Simulation summary

- Sn3Ge13 (space group Cm), neutral Sn vacancy (site 2 of 3), 32-atom cell, Sn-rich: LDA (remark: doubtful: it includes the strain energy of another functional's geometry) E_form 1.72 eV
- (1 1 0)-oriented Ca4Al2N surface (space group I41/amd, tetragonal), 5.1 Å thick: LDA (remark: doubtful) E_vac − EF 2.29 eV
- (10-10)-oriented Hf3Pt2NiAl3 surface (space group P-62m, hexagonal), 12.2 Å thick: LDA (remark: doubtful: it includes the strain energy of another functional's geometry) E_surf 2.55 J/m²
- CrSeI (space group Pmmn, orthorhombic): PBEsol+DMFT largest screened d-shell local moment in the paramagnetic phase 3.277 Bohr magnetons, maximum short-time (τ = 0) d-shell moment 3.474 Bohr magnetons
- CaB2N4H16 (space group C2/m), Si substituting for B, 1 in 6: HSE06+D3(BJ) calculated maximum gap around the Fermi energy 4.555 eV, calculated energy separation between the highest filled and lowest empty states 1.765 eV, net spin magnetic moment per cell 1 Bohr magnetons, highest spin magnetic moment among all atomic sites 0.071 Bohr magnetons
- MnCuIn2 (space group P4/mmm, tetragonal): SevenNet-0 (machine-learned potential) single-crystal elastic constant C44 24.55 GPa, mixing energy relative to MnIn and CuIn in the P4/mmm structure 9.319 meV atom⁻¹, νH 0.406, polycrystalline P-wave velocity 3.320 km/s, transverse elastic wave velocity in the polycrystal 1.318 km/s, θD^el 171.1 K
- Ti2NbVSi4 (space group Pmmm, orthorhombic), substitutional Pb impurity at the Ti site (next to 4 Nb and 8 Si), doped with 25% lead: HSE06 electronic density of states near the Fermi level (within about 0.4 eV) 0.369 states/eV per atom
- Ta2NbRu4Co5 (space group Pm), neutral Ta vacancy (next to 6 Co and 6 Ru), 24-atom cell: r²SCAN electronic density of states near the Fermi level (within about 0.4 eV) 1.208 states/eV per atom